{"formula": "AgMg2AlSe4", "sg": "I-42m", "xc": "r2SCAN+rVV10", "r2SCAN Boltzmann-transport lattice thermal conductivity κl along the best-conducting direction at 300 K [W/(m·K)]": 2.55}
{"formula": "HfO2", "sg": "Pbca", "case": "temperature: 300", "observed": "HfO2 (phase not stated): thermal conductivity 1.73 W/(m K) (ceramic, density 9.0 g/cm3)", "xc": "r²SCAN", "r2SCAN Boltzmann-transport lattice thermal conductivity κl along the best-conducting direction at 300 K [W/(m·K)]": 11.66, "average lattice thermal conductivity κL at 300 K without isotope scattering (Boltzmann transport equation, r2SCAN) [W/(m·K)]": 10.86, "four-phonon (4ph) share of scattering among the phonons responsible for heat transport at 300 K from the Peierls–Boltzmann equation in r2SCAN [%]": 3.4, "phonon MFP at 50% of cumulative κL at 300 K from the Boltzmann transport equation with r2SCAN [nm]": 41.8, "lattice thermal conductivity along the a axis at 300 K from the Boltzmann transport equation with r2SCAN [W/(m·K)]": 9.90, "b-axis κl at T = 300 K obtained by solving the BTE with the r²SCAN functional [W/(m·K)]": 11.66}
{"formula": "wurtzite AlN", "case": "temperature: 300", "observed": "thermal conductivity 260 W/(m K) (wurtzite)", "xc": "r²SCAN", "r2SCAN Boltzmann-transport lattice thermal conductivity κl along the best-conducting direction at 300 K [W/(m·K)]": 349.44, "average lattice thermal conductivity κL at 300 K without isotope scattering (Boltzmann transport equation, r2SCAN) [W/(m·K)]": 337.16, "four-phonon (4ph) share of scattering among the phonons responsible for heat transport at 300 K from the Peierls–Boltzmann equation in r2SCAN [%]": 2.0, "phonon MFP at 50% of cumulative κL at 300 K from the Boltzmann transport equation with r2SCAN [nm]": 274.1, "lattice thermal conductivity along the a axis at 300 K from the Boltzmann transport equation with r2SCAN [W/(m·K)]": 349.44, "b-axis κl at T = 300 K obtained by solving the BTE with the r²SCAN functional [W/(m·K)]": 349.44}
{"formula": "calcium zirconium oxide CaZrO3", "sg": "R-3", "case": "temperature: 300", "observed": "CaZrO3 (Pnma): thermal conductivity 4.6 W/(m K) (commercial dielectric ceramic grade)", "xc": "r²SCAN", "r2SCAN Boltzmann-transport lattice thermal conductivity κl along the best-conducting direction at 300 K [W/(m·K)]": 10.80, "average lattice thermal conductivity κL at 300 K without isotope scattering (Boltzmann transport equation, r2SCAN) [W/(m·K)]": 10.14, "four-phonon (4ph) share of scattering among the phonons responsible for heat transport at 300 K from the Peierls–Boltzmann equation in r2SCAN [%]": 3.9, "phonon MFP at 50% of cumulative κL at 300 K from the Boltzmann transport equation with r2SCAN [nm]": 65.3, "lattice thermal conductivity along the a axis at 300 K from the Boltzmann transport equation with r2SCAN [W/(m·K)]": 10.80, "b-axis κl at T = 300 K obtained by solving the BTE with the r²SCAN functional [W/(m·K)]": 10.80}
{"formula": "ZnGa2SiAs4", "sg": "I-42m", "case": "temperature: 300", "xc": "r²SCAN", "r2SCAN Boltzmann-transport lattice thermal conductivity κl along the best-conducting direction at 300 K [W/(m·K)]": 25.52, "average lattice thermal conductivity κL at 300 K without isotope scattering (Boltzmann transport equation, r2SCAN) [W/(m·K)]": 25.98, "four-phonon (4ph) share of scattering among the phonons responsible for heat transport at 300 K from the Peierls–Boltzmann equation in r2SCAN [%]": 9.0, "phonon MFP at 50% of cumulative κL at 300 K from the Boltzmann transport equation with r2SCAN [nm]": 246.2, "lattice thermal conductivity along the a axis at 300 K from the Boltzmann transport equation with r2SCAN [W/(m·K)]": 25.52, "b-axis κl at T = 300 K obtained by solving the BTE with the r²SCAN functional [W/(m·K)]": 25.52}
{"formula": "bismuth iridium selenide BiIrSe3", "sg": "Pnma", "case": "temperature: 300", "xc": "r2SCAN+rVV10", "r2SCAN Boltzmann-transport lattice thermal conductivity κl along the best-conducting direction at 300 K [W/(m·K)]": 8.31, "average lattice thermal conductivity κL at 300 K without isotope scattering (Boltzmann transport equation, r2SCAN) [W/(m·K)]": 4.18, "four-phonon (4ph) share of scattering among the phonons responsible for heat transport at 300 K from the Peierls–Boltzmann equation in r2SCAN [%]": 8.4, "phonon MFP at 50% of cumulative κL at 300 K from the Boltzmann transport equation with r2SCAN [nm]": 38.6, "lattice thermal conductivity along the a axis at 300 K from the Boltzmann transport equation with r2SCAN [W/(m·K)]": 2.02, "b-axis κl at T = 300 K obtained by solving the BTE with the r²SCAN functional [W/(m·K)]": 8.31}
{"formula": "ZnBe4Te5", "sg": "R3m", "case": "temperature: 300", "xc": "r2SCAN+rVV10", "r2SCAN Boltzmann-transport lattice thermal conductivity κl along the best-conducting direction at 300 K [W/(m·K)]": 33.23, "average lattice thermal conductivity κL at 300 K without isotope scattering (Boltzmann transport equation, r2SCAN) [W/(m·K)]": 34.16, "four-phonon (4ph) share of scattering among the phonons responsible for heat transport at 300 K from the Peierls–Boltzmann equation in r2SCAN [%]": 9.8, "phonon MFP at 50% of cumulative κL at 300 K from the Boltzmann transport equation with r2SCAN [nm]": 114.3, "lattice thermal conductivity along the a axis at 300 K from the Boltzmann transport equation with r2SCAN [W/(m·K)]": 33.23, "b-axis κl at T = 300 K obtained by solving the BTE with the r²SCAN functional [W/(m·K)]": 33.23}
{"formula": "RuBeSi", "sg": "Fdd2", "case": "temperature: 300", "xc": "r²SCAN", "r2SCAN Boltzmann-transport lattice thermal conductivity κl along the best-conducting direction at 300 K [W/(m·K)]": 27.63, "average lattice thermal conductivity κL at 300 K without isotope scattering (Boltzmann transport equation, r2SCAN) [W/(m·K)]": 25.85, "four-phonon (4ph) share of scattering among the phonons responsible for heat transport at 300 K from the Peierls–Boltzmann equation in r2SCAN [%]": 2.2, "phonon MFP at 50% of cumulative κL at 300 K from the Boltzmann transport equation with r2SCAN [nm]": 67.5, "lattice thermal conductivity along the a axis at 300 K from the Boltzmann transport equation with r2SCAN [W/(m·K)]": 24.39, "b-axis κl at T = 300 K obtained by solving the BTE with the r²SCAN functional [W/(m·K)]": 27.63}
{"formula": "ordered ZnSb0.5As0.5", "sg": "P212121", "case": "temperature: 300", "xc": "r2SCAN+rVV10", "r2SCAN Boltzmann-transport lattice thermal conductivity κl along the best-conducting direction at 300 K [W/(m·K)]": 2.30, "average lattice thermal conductivity κL at 300 K without isotope scattering (Boltzmann transport equation, r2SCAN) [W/(m·K)]": 2.15, "four-phonon (4ph) share of scattering among the phonons responsible for heat transport at 300 K from the Peierls–Boltzmann equation in r2SCAN [%]": 8.0, "phonon MFP at 50% of cumulative κL at 300 K from the Boltzmann transport equation with r2SCAN [nm]": 75.9, "lattice thermal conductivity along the a axis at 300 K from the Boltzmann transport equation with r2SCAN [W/(m·K)]": 1.95, "b-axis κl at T = 300 K obtained by solving the BTE with the r²SCAN functional [W/(m·K)]": 2.30}
{"formula": "spinel Zr3N4", "case": "temperature: 300", "xc": "r²SCAN", "r2SCAN Boltzmann-transport lattice thermal conductivity κl along the best-conducting direction at 300 K [W/(m·K)]": 9.09, "average lattice thermal conductivity κL at 300 K without isotope scattering (Boltzmann transport equation, r2SCAN) [W/(m·K)]": 9.18, "r2SCAN four-phonon scattering fraction for heat-carrying modes at 300 K [%]": 7, "phonon MFP at 50% of cumulative κL at 300 K from the Boltzmann transport equation with r2SCAN [nm]": 68.4, "lattice thermal conductivity along the a axis at 300 K from the Boltzmann transport equation with r2SCAN [W/(m·K)]": 9.09, "b-axis κl at T = 300 K obtained by solving the BTE with the r²SCAN functional [W/(m·K)]": 9.09}
{"formula": "yttrium copper zinc arsenide YCuZnAs2", "sg": "P3m1", "case": "temperature: 300", "xc": "r²SCAN", "r2SCAN Boltzmann-transport lattice thermal conductivity κl along the best-conducting direction at 300 K [W/(m·K)]": 4.18, "average lattice thermal conductivity κL at 300 K without isotope scattering (Boltzmann transport equation, r2SCAN) [W/(m·K)]": 3.32, "four-phonon (4ph) share of scattering among the phonons responsible for heat transport at 300 K from the Peierls–Boltzmann equation in r2SCAN [%]": 19.2, "phonon MFP at 50% of cumulative κL at 300 K from the Boltzmann transport equation with r2SCAN [nm]": 32.7, "lattice thermal conductivity along the a axis at 300 K from the Boltzmann transport equation with r2SCAN [W/(m·K)]": 4.18, "b-axis κl at T = 300 K obtained by solving the BTE with the r²SCAN functional [W/(m·K)]": 4.18}
{"formula": "Sr3Co(CN)3", "sg": "P63/m", "xc": "r²SCAN", "r2SCAN Boltzmann-transport lattice thermal conductivity κl along the best-conducting direction at 300 K [W/(m·K)]": 3.30}
{"formula": "GdAl(BO3)2", "sg": "Ibam", "case": "temperature: 300", "xc": "r²SCAN", "remark": "without scattering by spins", "r2SCAN Boltzmann-transport lattice thermal conductivity κl along the best-conducting direction at 300 K [W/(m·K)]": 6.30, "average lattice thermal conductivity κL at 300 K without isotope scattering (Boltzmann transport equation, r2SCAN) [W/(m·K)]": 5.49, "lattice thermal conductivity along the a axis at 300 K from the Boltzmann transport equation with r2SCAN [W/(m·K)]": 6.30, "b-axis κl at T = 300 K obtained by solving the BTE with the r²SCAN functional [W/(m·K)]": 4.31, "c-axis κ_lat at 300 K from first-principles Boltzmann transport (r²SCAN) [W/(m·K)]": 5.65}
{"formula": "Cu2HgSiTe2S2", "sg": "C2", "xc": "r²SCAN", "r2SCAN Boltzmann-transport lattice thermal conductivity κl along the best-conducting direction at 300 K [W/(m·K)]": 1.59, "average lattice thermal conductivity κL at 300 K without isotope scattering (Boltzmann transport equation, r2SCAN) [W/(m·K)]": 1.40, "four-phonon (4ph) share of scattering among the phonons responsible for heat transport at 300 K from the Peierls–Boltzmann equation in r2SCAN [%]": 24.4, "phonon MFP at 50% of cumulative κL at 300 K from the Boltzmann transport equation with r2SCAN [nm]": 66.0, "lattice thermal conductivity along the a axis at 300 K from the Boltzmann transport equation with r2SCAN [W/(m·K)]": 1.20, "b-axis κl at T = 300 K obtained by solving the BTE with the r²SCAN functional [W/(m·K)]": 1.49}
{"formula": "K7GeO4(PO4)", "sg": "P21", "case": "temperature: 300", "xc": "r²SCAN", "r2SCAN Boltzmann-transport lattice thermal conductivity κl along the best-conducting direction at 300 K [W/(m·K)]": 0.80, "average lattice thermal conductivity κL at 300 K without isotope scattering (Boltzmann transport equation, r2SCAN) [W/(m·K)]": 0.76, "four-phonon (4ph) share of scattering among the phonons responsible for heat transport at 300 K from the Peierls–Boltzmann equation in r2SCAN [%]": 12.7, "phonon MFP at 50% of cumulative κL at 300 K from the Boltzmann transport equation with r2SCAN [nm]": 8.0, "lattice thermal conductivity along the a axis at 300 K from the Boltzmann transport equation with r2SCAN [W/(m·K)]": 0.72, "b-axis κl at T = 300 K obtained by solving the BTE with the r²SCAN functional [W/(m·K)]": 0.75}
{"formula": "V2FeNiGe2", "sg": "P-4m2", "case": "temperature: 300", "xc": "r²SCAN", "r2SCAN Boltzmann-transport lattice thermal conductivity κl along the best-conducting direction at 300 K [W/(m·K)]": 25.91, "average lattice thermal conductivity κL at 300 K without isotope scattering (Boltzmann transport equation, r2SCAN) [W/(m·K)]": 26.11, "four-phonon (4ph) share of scattering among the phonons responsible for heat transport at 300 K from the Peierls–Boltzmann equation in r2SCAN [%]": 3.0, "phonon MFP at 50% of cumulative κL at 300 K from the Boltzmann transport equation with r2SCAN [nm]": 59.1, "lattice thermal conductivity along the a axis at 300 K from the Boltzmann transport equation with r2SCAN [W/(m·K)]": 25.91, "b-axis κl at T = 300 K obtained by solving the BTE with the r²SCAN functional [W/(m·K)]": 25.91}
{"formula": "Te5S", "sg": "C2", "case": "temperature: 300", "xc": "r2SCAN+rVV10", "r2SCAN Boltzmann-transport lattice thermal conductivity κl along the best-conducting direction at 300 K [W/(m·K)]": 1.88, "average lattice thermal conductivity κL at 300 K without isotope scattering (Boltzmann transport equation, r2SCAN) [W/(m·K)]": 1.34, "four-phonon (4ph) share of scattering among the phonons responsible for heat transport at 300 K from the Peierls–Boltzmann equation in r2SCAN [%]": 6.9, "phonon MFP at 50% of cumulative κL at 300 K from the Boltzmann transport equation with r2SCAN [nm]": 22.6, "lattice thermal conductivity along the a axis at 300 K from the Boltzmann transport equation with r2SCAN [W/(m·K)]": 1.27, "b-axis κl at T = 300 K obtained by solving the BTE with the r²SCAN functional [W/(m·K)]": 0.83}
{"formula": "aluminum bismuth arsenide Al2BiAs", "sg": "I-42d", "xc": "r2SCAN+rVV10", "r2SCAN Boltzmann-transport lattice thermal conductivity κl along the best-conducting direction at 300 K [W/(m·K)]": 20.30}
{"formula": "Mn2BPN4", "sg": "I-4", "case": "temperature: 300", "xc": "r²SCAN", "remark": "without scattering by spins", "r2SCAN Boltzmann-transport lattice thermal conductivity κl along the best-conducting direction at 300 K [W/(m·K)]": 45.85, "average lattice thermal conductivity κL at 300 K without isotope scattering (Boltzmann transport equation, r2SCAN) [W/(m·K)]": 44.77, "lattice thermal conductivity along the a axis at 300 K from the Boltzmann transport equation with r2SCAN [W/(m·K)]": 45.85, "b-axis κl at T = 300 K obtained by solving the BTE with the r²SCAN functional [W/(m·K)]": 45.85, "c-axis κ_lat at 300 K from first-principles Boltzmann transport (r²SCAN) [W/(m·K)]": 42.30}
{"formula": "Al2CS", "sg": "I-42d", "xc": "r²SCAN", "r2SCAN Boltzmann-transport lattice thermal conductivity κl along the best-conducting direction at 300 K [W/(m·K)]": 69.46}
{"formula": "zinc cobalt gallium oxide Zn2CoGa3O8", "sg": "R-3m", "case": "temperature: 300", "xc": "r²SCAN", "r2SCAN Boltzmann-transport lattice thermal conductivity κl along the best-conducting direction at 300 K [W/(m·K)]": 28.09, "average lattice thermal conductivity κL at 300 K without isotope scattering (Boltzmann transport equation, r2SCAN) [W/(m·K)]": 27.66, "four-phonon (4ph) share of scattering among the phonons responsible for heat transport at 300 K from the Peierls–Boltzmann equation in r2SCAN [%]": 3.3, "phonon MFP at 50% of cumulative κL at 300 K from the Boltzmann transport equation with r2SCAN [nm]": 208.3, "lattice thermal conductivity along the a axis at 300 K from the Boltzmann transport equation with r2SCAN [W/(m·K)]": 26.63, "b-axis κl at T = 300 K obtained by solving the BTE with the r²SCAN functional [W/(m·K)]": 26.63}
{"formula": "tetragonal YOF", "sg": "P4/nmm", "case": "temperature: 300", "xc": "r²SCAN", "r2SCAN Boltzmann-transport lattice thermal conductivity κl along the best-conducting direction at 300 K [W/(m·K)]": 6.60, "average lattice thermal conductivity κL at 300 K without isotope scattering (Boltzmann transport equation, r2SCAN) [W/(m·K)]": 5.60, "four-phonon (4ph) share of scattering among the phonons responsible for heat transport at 300 K from the Peierls–Boltzmann equation in r2SCAN [%]": 10.0, "phonon MFP at 50% of cumulative κL at 300 K from the Boltzmann transport equation with r2SCAN [nm]": 3.9, "lattice thermal conductivity along the a axis at 300 K from the Boltzmann transport equation with r2SCAN [W/(m·K)]": 6.60, "b-axis κl at T = 300 K obtained by solving the BTE with the r²SCAN functional [W/(m·K)]": 6.60}
{"formula": "ZnAl4P4S", "sg": "P3m1", "case": "temperature: 300, grain: 20", "xc": "r²SCAN", "r2SCAN Boltzmann-transport lattice thermal conductivity κl along the best-conducting direction at 300 K [W/(m·K)]": 33.15, "average lattice thermal conductivity κL at 300 K without isotope scattering (Boltzmann transport equation, r2SCAN) [W/(m·K)]": 27.61, "four-phonon (4ph) share of scattering among the phonons responsible for heat transport at 300 K from the Peierls–Boltzmann equation in r2SCAN [%]": 10.0, "phonon MFP at 50% of cumulative κL at 300 K from the Boltzmann transport equation with r2SCAN [nm]": 90.7, "lattice thermal conductivity along the a axis at 300 K from the Boltzmann transport equation with r2SCAN [W/(m·K)]": 33.15, "b-axis κl at T = 300 K obtained by solving the BTE with the r²SCAN functional [W/(m·K)]": 33.15}
{"formula": "calcium lead zirconium oxide CaPbZr2O6", "sg": "Pmc21", "case": "temperature: 300", "xc": "r²SCAN", "r2SCAN Boltzmann-transport lattice thermal conductivity κl along the best-conducting direction at 300 K [W/(m·K)]": 1.52, "average lattice thermal conductivity κL at 300 K without isotope scattering (Boltzmann transport equation, r2SCAN) [W/(m·K)]": 1.40, "four-phonon (4ph) share of scattering among the phonons responsible for heat transport at 300 K from the Peierls–Boltzmann equation in r2SCAN [%]": 13.9, "phonon MFP at 50% of cumulative κL at 300 K from the Boltzmann transport equation with r2SCAN [nm]": 1.8, "lattice thermal conductivity along the a axis at 300 K from the Boltzmann transport equation with r2SCAN [W/(m·K)]": 1.22, "b-axis κl at T = 300 K obtained by solving the BTE with the r²SCAN functional [W/(m·K)]": 1.44}